Calculated properties

monolayer InSe supported on Rh (111) | r²SCAN+rVV10 with HSE06 band edges (remark: this method failed a lab check: a barrier's change between two contacts, against spectra) | Schottky barrier Φn: 0.50 eV | Schottky barrier Φp: 1.912 eV
α-Ga2O3 (0001)–PtIn2 interface | r²SCAN with HSE06 band edges (remark: this method failed its lab check) | Schottky barrier Φn: 0.75 eV | Schottky barrier Φp: 3.87 eV